crystal  system  theory  remark  mean Br-Si bond length (added Br bonded to 1 Si) [Å]
originally adsorbate-free Si(100) with buckled dimer rows in p(2×2) order, with 6.8 HBr nm⁻² added by adsorption  lateral cell area of 1.18 nm²  r2SCAN+rVV10  a rebuilt layer, which a real surface needn't reach  2.220